{"compound": "Be2 Ge1 P4 Sn1", "space_group": "#82", "method": "DFT-LDA", "remark": "doubtful: it includes the strain energy of another functional's geometry", "ΔEf [eV/atom]": -0.2}
{"compound": "Ta2CrPd9", "space_group": "P4/mmm", "method": "vdW-DF2", "DOS within ~0.4 eV of EF [states/eV per atom]": 0.560, "spin polarisation of the electronic states near the Fermi level [%]": 37.37, "maximum atom-resolved spin moment [μ_B]": 3.525}
{"compound": "As3 Cs2", "space_group": "#69", "system": "neutral As_i center, calculated in a cell of 30 atoms", "method": "DFT-LDA", "remark": "doubtful", "total magnetic moment per cell [μ_B]": 0.077, "maximum atom-resolved spin moment [μ_B]": 0.020}
{"compound": "chalcopyrite zinc silicon diarsenide", "system": "In_Si center, 1-in-8 replacement", "method": "DFT (PBEsol)", "ΔE_sub [eV]": 0.6}